{"formula": "tetragonal Y₂GaSi₂", "sg": "P4/mbm", "case": "Sn substituting for Ga (Sn_{Ga}), site fraction 1/6", "xc": "LDA", "remark": "doubtful: it includes the strain energy of another functional's geometry", "energy of substitution [eV]": 0.09}
{"formula": "Ca3Pt3Cu", "sg": "Cmcm", "xc": "r2SCAN", "near-Fermi-level density of states (DOS, window half-width ≈ 0.4 eV) [states/eV per atom]": 0.381}
{"formula": "monoclinic HfMoPt₄Si₆", "sg": "Pm", "case": "Ga substituting for Si (Ga_{Si}) (next to 2 Hf, 2 Mo and 2 Pt), site fraction 1/12", "xc": "r²SCAN+D3(BJ)", "near-Fermi-level density of states (DOS, window half-width ≈ 0.4 eV) [states/eV per atom]": 0.296}
{"formula": "HfZrGa2", "sg": "I-4m2", "case": "(001) surface, 10.1 Å film", "xc": "r²SCAN+rVV10", "calculated energy gap [eV]": 0.00}
{"formula": "antiperovskite InCo₃N", "xc": "r2SCAN", "calculated energy gap [eV]": 0.00}
{"formula": "tetragonal Mg₄GaSn (101) surface", "sg": "P4/mmm", "case": "7.6 Å thin film", "xc": "r²SCAN+D3(BJ)-ATM", "near-Fermi-level density of states (DOS, window half-width ≈ 0.2 eV) [states/eV per atom]": 0.527}
{"formula": "orthorhombic La₅Ni₂Sb", "sg": "Fmmm", "xc": "r2SCAN", "near-Fermi-level density of states (DOS, window half-width ≈ 0.4 eV) [states/eV per atom]": 1.115}
{"formula": "rhombohedral Cd₇S₂Te₅", "sg": "R3m", "case": "neutral vacancy on the Cd sublattice (V_{Cd}) (site 1 of 7), 42-atom supercell, referenced to the pure elements", "xc": "PBEsol", "E_f [eV]": 2.50}